First-principles data

Task: estimate the r²SCAN+rVV10 result for Hf-Lu-O-N glass (cation ratio Hf:Lu = 90:10, N/(N+O) = 0.5) (remark: a learned potential made the glass).
Answer: mean Z*_Hf 4.89 e, mean Z*_Lu 3.81 e, mean Z*_N -3.36 e and mean Z*_O -2.76 e

Task: estimate the HSE06 result for C on O's site in amorphous SnO2 (remark: this method failed its lab check; a learned potential made the glass; often metastable).
Answer: standard deviation of the (+2/0) charge transition level above the VBM across sites 0.11 eV

Task: estimate the r²SCAN+rVV10 result for B–N glass (74 at.% B and 26 at.% N, density 3.061 g/cm³) (remark: a learned potential made the glass).
Answer: elastic modulus (E) 591.494 GPa, average coordination number 4.833, mean bond length ⟨d⟩ 1.662 angstrom, energy of formation ΔEf -0.284 eV/atom and hydrostatic stress (compression positive) 16.989 GPa

Q: What does r²SCAN+rVV10 give for Y₀.₃₅Si₀.₃B₀.₂Al₀.₁₅Ox glass (remark: a learned potential made the glass)?
A: The 300 K min. thermal conductivity (Cahill-Pohl) is 1.1 W m⁻¹ K⁻¹, the Cahill–Pohl κ_min(T → ∞) is 1.2 W m⁻¹ K⁻¹, the vL is 5.66 km s⁻¹ and the shear wave velocity is 3.16 km s⁻¹.